First-principles data

PET-MAD-S 1.6 (machine-learned potential) gives In3Ga4As7 (R3m) a bulk modulus K of 59 GPa.